| formula | space group | system | theory | result |
|---|---|---|---|---|
| zinc(II) sulfide (ZnS) | P4_2/mnm | (1 0 0) surface plane | r2SCAN meta-GGA | surface energy 0.35 J/m² |
| manganese pyroantimonate (Mn2Sb2O7) | P3_1 | - | r2SCAN+U | calculated least direct gap 1.29 eV |